{"compound": "Hf₄ZrC₄ (hafnium zirconium carbide)", "space_group": "I4/m", "method": "MS-PBEl", "density of states within about 0.4 eV of the Fermi level [states/eV per atom]": 0.264}
{"compound": "YSi₃ (yttrium silicide)", "space_group": "I4/mmm", "method": "optB88-vdW", "density of states within about 0.4 eV of the Fermi level [states/eV per atom]": 0.360}
{"compound": "Sr₂CaNbO₆ (strontium calcium niobium oxide)", "space_group": "P2₁/c", "system": "neutral vacancy on the oxygen sublattice (site 2 of 3), 40 atoms per supercell", "method": "HSE06", "density of states within about 0.4 eV of the Fermi level [states/eV per atom]": 0.554}
{"compound": "NbCo", "space_group": "P63/mmc", "method": "r2SCAN", "density of states within about 0.4 eV of the Fermi level [states/eV per atom]": 1.133}
{"compound": "Y₂FeZnC (yttrium iron zinc carbide)", "space_group": "P4/mmm", "system": "cobalt replacing iron, sublattice concentration 1/6", "method": "PBEsol", "density of states within about 0.4 eV of the Fermi level [states/eV per atom]": 0.475}
{"compound": "intermetallic YGa₂", "space_group": "P6/mmm", "method": "BEEF-vdW", "density of states within about 0.4 eV of the Fermi level [states/eV per atom]": 0.459}
{"compound": "intermetallic Ir₆CoGa₅", "space_group": "Immm", "method": "PBEsol", "density of states within about 0.4 eV of the Fermi level [states/eV per atom]": 0.521, "spin polarisation near the Fermi level [%]": -39.18, "shear modulus (Hill average) [GPa]": 86.98, "Young's modulus (Hill average) [GPa]": 234.0, "largest spin moment on one atom [μB]": 1.677, "Poisson's ratio (Hill average)": 0.345}
{"compound": "W3VS4Se4", "space_group": "P3m1", "system": "neutral W vacancy (next to 6 Se), 36-atom cell", "method": "mBEEF", "density of states within about 0.4 eV of the Fermi level [states/eV per atom]": 0.292, "spin polarisation near the Fermi level [%]": -7.20, "net spin moment of the cell [μB]": 3.807, "largest spin moment on one atom [μB]": 1.187}
{"compound": "ZnCuAgY₃Mg₃", "space_group": "P3", "method": "BEEF-vdW", "density of states within about 0.4 eV of the Fermi level [states/eV per atom]": 0.862}
{"compound": "Sc₄AsSb₂Bi", "space_group": "P2/m", "system": "neutral vacancy on the antimony sublattice (site 2 of 2), 32 atoms per supercell", "method": "PBEsol", "density of states within about 0.4 eV of the Fermi level [states/eV per atom]": 0.310}
{"compound": "Ni₂AlO₄ (nickel aluminum oxide)", "space_group": "I4₁/amd", "method": "HSE06", "density of states within about 0.4 eV of the Fermi level [states/eV per atom]": 0.192, "spin polarisation near the Fermi level [%]": 100, "largest spin moment on one atom [μB]": 1.457}
{"compound": "CoPdO₂ delafossite", "system": "yttrium replacing palladium, sublattice concentration 1/7", "method": "PBEsol", "density of states within about 0.4 eV of the Fermi level [states/eV per atom]": 0.334}
{"compound": "CaMgCu₂P₂ (calcium magnesium copper phosphide)", "space_group": "P-3m1", "system": "neutral phosphorus self-interstitial, 24 atoms per supercell", "method": "PBEsol", "density of states within about 0.4 eV of the Fermi level [states/eV per atom]": 0.255}
{"compound": "Ti3Al3Si2C4", "space_group": "P-3m1", "system": "neutral Al-on-Ti antisite (6-fold site), 48-atom cell", "method": "HSE06", "remark": "doubtful: the cells may differ in a second way, such as a distortion that only some of them made, so their differences needn't come from the stated change", "density of states within about 0.4 eV of the Fermi level [states/eV per atom]": 0.151}
{"compound": "FeIrB (iron iridium boride)", "space_group": "Fdd2", "method": "HSE06", "density of states within about 0.4 eV of the Fermi level [states/eV per atom]": 0.247, "spin polarisation near the Fermi level [%]": -43.92, "largest spin moment on one atom [μB]": 3.208}
{"compound": "intermetallic Fe₃Pt₄In", "space_group": "Pmmm", "method": "r2SCAN+rVV10", "density of states within about 0.4 eV of the Fermi level [states/eV per atom]": 0.566, "spin polarisation near the Fermi level [%]": -54.87, "largest spin moment on one atom [μB]": 3.337}
{"compound": "Sn4GeSi9", "space_group": "Cm", "system": "neutral O interstitial, 42-atom cell", "method": "r2SCAN", "remark": "doubtful: a reported test of magnetic order or of stability may not show what is said of it", "density of states within about 0.4 eV of the Fermi level [states/eV per atom]": 0.112}
{"compound": "intermetallic CoNi₃Al₄", "space_group": "Pmmm", "system": "zinc replacing aluminum (next to 4 Co and 4 Ni), sublattice concentration 1/16", "method": "PBEsol", "density of states within about 0.4 eV of the Fermi level [states/eV per atom]": 0.514}
{"compound": "Ba₂RuAlO₆ (barium ruthenium aluminum oxide)", "space_group": "Fm-3m", "method": "PBEsol", "remark": "not the ground state", "density of states within about 0.4 eV of the Fermi level [states/eV per atom]": 0.281, "spin polarisation near the Fermi level [%]": 27.86, "shear modulus (Hill average) [GPa]": 100.0, "Young's modulus (Hill average) [GPa]": 251.3, "elastic constant C11 [GPa]": 268.5, "elastic constant C12 [GPa]": 123.4}
{"compound": "intermetallic RuPt₂", "space_group": "I4/mmm", "system": "neutral ruthenium on the platinum site, 27 atoms per supercell", "method": "EV93", "density of states within about 0.4 eV of the Fermi level [states/eV per atom]": 1.300}
{"compound": "intermetallic Ru₂Ni₃PtAl₆", "space_group": "P4/mmm", "method": "WC", "density of states within about 0.4 eV of the Fermi level [states/eV per atom]": 0.397}
{"compound": "Ca₂RuIr₃Si₄ (calcium ruthenium iridium silicide)", "space_group": "P-4m2", "system": "palladium replacing ruthenium, sublattice concentration 1/4", "method": "PBEsol", "density of states within about 0.4 eV of the Fermi level [states/eV per atom]": 0.459}
{"compound": "titanium tritelluride", "space_group": "P2₁/m", "method": "MGGAC", "density of states within about 0.4 eV of the Fermi level [states/eV per atom]": 0.285}
{"compound": "Mg5Al9", "space_group": "R-3m", "system": "neutral Mg interstitial, 56-atom cell", "method": "HSE06", "density of states within about 0.4 eV of the Fermi level [states/eV per atom]": 0.343}